the yttrium nickel phosphide YNiP2 [I-4m2] was studied in r²SCAN, where its average volume per atom equals 16.6 Å^3/atom.
Within r²SCAN, the rhodium germanide Rh3Ge2 [P-3m1] is found to have a ρ_calc of 10.05 g/cc, a ΔE vs. competing phases of -12 meV/atom, a cohesive energy of the solid of 5.33 eV per atom and a DOS(EF) of 0.27 per eV per atom.
Within r2SCAN+rVV10, a CaYGaGeO6(010) slab [P21] is found to have a γ_surf of 1.72 J m⁻².
Zn2Al [P-3m1] was studied in GGA-PBEsol, where its ΔHf equals 0.01 eV per atom.
The (001) surface plane of nickel boride Ni6B5 [C2/c] was studied in the study of adsorption in HSE06 (starting from r2SCAN's structures), where its H adsorption energy (HSE06) equals -0.50 eV, its adsorption energy E_ads of CO calculated with the HSE06 hybrid functional equals -1.38 eV and its ΔE_ads(H) − ΔE_ads(CO) (HSE06) equals 0.88 eV.
Within r2SCAN+rVV10, Tb2NBr3 [C2/m] is found to have a ΔHf of -2.14 eV per atom.
a lanthanum gallium silicate(02-21) slab [P3] was studied in r²SCAN (remark: may be polar), where its γ_surf equals 1.27 J m⁻².
Within HSE, Hg5Cd31Te28Se8 [P-4m2] is found to have a computed Eg (direct) of 1.05 eV.
the magnesium beryllium telluride MgBeTe2 [I-42d] was studied in HSE, where its computed Eg (direct) equals 2.85 eV.
Within vdW-DF-cx, Hf2NSe2 [R-3m] is found to have an average volume per atom of 18.0 Å^3/atom.
the gadolinium indium selenide GdIn7Se20 [P21] was studied in r2SCAN+rVV10, where its ρ_calc equals 5.27 g/cc, its ΔE vs. competing phases equals 76 meV/atom and its cohesive energy of the solid equals 3.29 eV per atom.
Within r2SCAN+U, the V_Ni^{0} defect in nickel iron oxide Ni19FeO20 [C2/c] is found to have a M_tot(with vacancy) − M_tot(pristine) of 0.00 μ_B.
Within r2SCAN+rVV10, a (N2O)(SO2F2)2(101) slab [P1] is found to have a γ_surf of 0.10 J m⁻².
Within HSE, the calcium platinum copper arsenide Ca2PtCuAs2 [P-6m2] is found to have an average volume per atom of 21.0 Å^3/atom.
RbPb26Se26F [Fm-3m] was studied in r²SCAN, where its ΔHf equals -0.74 eV per atom.
the manganese iron cobalt silicide MnFe4Co6Si [Immm] was studied in r²SCAN, where its magnetization M equals 2.07 μB/atom.